Simulation summary

We ran r2SCAN on Cs2Sr2U2O9 [P-3m1, trigonal] and found that its magnetic moment per atom is 0.00 μB per atom.
We ran r2SCAN on NaSr2GdTe4 [Cmmm] and found that its magnetic moment per atom is 0.00 μB per atom.